Crystal, Symmetry, Case, Method, Remark, Theoretical widest gap near the Fermi level [eV], Theoretical gap between filled and empty levels [eV], Net spin moment of the cell [μB], Largest spin moment on one atom [μB]
Al₃B₅N₈, "Cm, No. 8", "neutral Al vacancy (V(Al)) (site 1 of 3), 32-atom cell", HSE, "doubtful: the moment doesn't fit the electron count, so bands are partly filled on this k-mesh", 2.369, 0.000, 1.222, 0.596